DFT-r2SCAN predicts that Ta4IrCu3 in Pmmm, #47 (+2.25% axial strain in the [010] direction) has a DOS within ~0.2 eV of EF of 0.720 states/eV per atom, an elastic strain energy of 1.993 meV/atom and an applied uniaxial stress (σ > 0 for tension) of 2.251 GPa.
DFT-r2SCAN gives PuOs2Ge2 in I4/mmm, #139 a volume of 18.0 Å^3/atom.